Simulation summary

Task: estimate the DFT-r2SCAN result for NdRuAsO (space group P4/nmm, No. 129).
Answer: avg. Bader charge (Nd) 2.07 e, avg. Bader charge (Ru) -0.22 e, avg. Bader charge (As) -0.46 e and avg. Bader charge (O) -1.39 e

Q: What does DFT-r2SCAN give for Ti4Cr2Si5 (space group Ibam, No. 72)?
A: The mean atoms-in-molecules (AIM) basin volume for Ti is 10.3 Å3, the mean atoms-in-molecules (AIM) basin volume for Cr is 11.2 Å3 and the mean atoms-in-molecules (AIM) basin volume for Si is 17.7 Å3.

Task: estimate the DFT-r2SCAN result for Mg6IrPt5 (space group P2/m, No. 10).
Answer: ρλ figure of merit along the worst transport axis 17.5 ×10⁻¹⁶ Ω m²

Task: estimate the r²SCAN+rVV10 shifted to the HSE06 gap result for Na2CdSnCl6 (space group R3, No. 146).
Answer: static refractive index n(0) 1.88, high-frequency relative permittivity 3.53, optical constant n at 589 nm 1.94, long-wavelength birefringence 0.006, birefringence Δn at 589 nm 0.004 and Abbe number Vd 19